## Bi$_{2}$SiTe$_{4}$ (space group R-3m)
r²SCAN+rVV10 results
min. optical phonon freq.: 19 cm^-1
highest phonon frequency at Γ with the non-analytical term correction: 231 cm^-1

## Na$_{3}$Sc$_{2}$V$_{3}$O$_{12}$ (space group Ia-3d)
r2SCAN results
min. optical phonon freq.: 90 cm^-1
width of the range with a negative dielectric constant within the 770–1250 cm⁻¹ window: 154 cm^-1

## Pb$_{2}$Te$_{3}$ (space group C2/c)
r²SCAN+rVV10 results
min. optical phonon freq.: 19 cm^-1
highest phonon frequency at Γ with the non-analytical term correction: 164 cm^-1

## NaBi3S5 (space group C2/m)
r²SCAN+rVV10 results
min. optical phonon freq.: 20 cm^-1
highest phonon frequency at Γ with the non-analytical term correction: 328 cm^-1

## Sr$_{2}$ThSi$_{2}$O$_{8}$ (space group R-3m)
r²SCAN+rVV10 results
min. optical phonon freq.: -91 cm^-1
highest phonon frequency at Γ with the non-analytical term correction: 1055 cm^-1

## Be$_{6}$Si$_{5}$O$_{12}$ (space group I-43m)
r2SCAN results
min. optical phonon freq.: 206 cm^-1
width of the range with a negative dielectric constant within the 770–1250 cm⁻¹ window: 196 cm^-1

## HfO(SeO$_{3}$) (space group Pnma)
r²SCAN+D4 results
min. optical phonon freq.: 27 cm^-1
highest phonon frequency at Γ with the non-analytical term correction: 976 cm^-1
total hyperbolic bandwidth: 686 cm^-1
lowest polar transverse optical phonon frequency ω$_{TO}$: 110 cm^-1

## Ba$_{3}$Sc$_{2}$IrO$_{9}$ (space group P-3m1)
r2SCAN results
min. optical phonon freq.: 64 cm^-1

## V$_{5}$SbO$_{15}$ (space group P4/n)
r²SCAN+rVV10 results
min. optical phonon freq.: 61 cm^-1
highest phonon frequency at Γ with the non-analytical term correction: 1015 cm^-1

## Be$_{3}$FeO$_{4}$ (space group P-43m)
r²SCAN+U results
min. optical phonon freq.: 172 cm^-1

## alpha-quartz silica
r2SCAN results
min. optical phonon freq.: 130 cm^-1
width of the range with a negative dielectric constant within the 770–1250 cm⁻¹ window: 151 cm^-1

## Gd$_{3}$W$_{2}$P$_{3}$N$_{12}$ (space group Ia-3d)
r2SCAN results
min. optical phonon freq.: -110 cm^-1